DFT results

We ran r²SCAN+rVV10 on CsBrCl (I4/mmm) and found that its DOS effective mass m$_d$* of the conduction band is 3.2 m0, its effective density of states at the conduction band edge at room temperature is 1.4e+20 cm^-3, its energy difference between the first and second conduction bands is 2.31 eV, its hole effective mass m$_p$* is 1.4 m0, its DOS effective mass m*$_{DOS}$ (holes) is 5.4 m0 and its hole effective density of states (Nv) at room temperature is 3.1e+20 cm^-3.

We ran r²SCAN+rVV10 on PaRb$_2$CsS$_4$ (C2/m) and found that its DOS effective mass m$_d$* of the conduction band is 15 m0, its effective density of states at the conduction band edge at room temperature is 1.5e+21 cm^-3, its energy difference between the first and second conduction bands is 0.00 eV, its hole effective mass m$_p$* is 2.0 m0, its DOS effective mass m*$_{DOS}$ (holes) is 3.5 m0 and its hole effective density of states (Nv) at room temperature is 1.6e+20 cm^-3.